Computed values

LDA gives ScNbSe4 (P-6m2) a heat of formation of -0.99 eV per atom.
MACE-MPA-0 (machine-learned potential) gives La2ScAlO6 (P4/mmm) a heat of formation of -3.47 eV per atom.
PBEsol gives BaSrSb4O12 (P2/m) a heat of formation of -2.00 eV per atom.
PBE gives GeSn4C (Imm2) a heat of formation of 0.59 eV per atom.
LAK gives RhPtCu6 (P-6m2) (remark: doubtful: it includes the strain energy of another functional's geometry) a heat of formation of -0.07 eV per atom.
LDA predicts that MnPTe3 (C2) (remark: doubtful: it includes the strain energy of another functional's geometry) has a heat of formation of 0.07 eV per atom.
SCAN gives WCr7 (P2/m) (remark: doubtful: it includes the strain energy of another functional's geometry) a heat of formation of 0.06 eV per atom.
RPBE gives BaPbZr2O6 (Pmm2) (remark: doubtful: it includes the strain energy of another functional's geometry) a heat of formation of -2.89 eV per atom.
PET-OMAD-S (machine-learned potential) predicts that InAl2AsP2 (Cm) has a heat of formation of -0.41 eV per atom.
RPBE predicts that PbTaNb2O6 (Amm2) (remark: doubtful: it includes the strain energy of another functional's geometry) has a heat of formation of -1.73 eV per atom.
PBE predicts that YScSi2O7 (C2/m) has a heat of formation of -3.21 eV per atom.
r2SCAN gives AgCu2In (F-43m) a heat of formation of 0.08 eV per atom.
Measurements on GeBi2Te4 (R-3m) find a formation enthalpy of -114 kJ/mol. LDA gives GeBi2Te4 (I-4m2) a heat of formation of 0.00 eV per atom.
PET-OMAD-S (machine-learned potential) predicts that Ga2B2N3P (Pmm2) (remark: doubtful: it includes the strain energy of another functional's geometry) has a heat of formation of -0.33 eV per atom.
PBE predicts that Ba2AsVO6 (Amm2) (remark: doubtful: it includes the strain energy of another functional's geometry) has a heat of formation of -2.36 eV per atom.
vdW-DF2 predicts that Co3Pd (P-6m2) (remark: doubtful: it includes the strain energy of another functional's geometry) has a heat of formation of 0.20 eV per atom.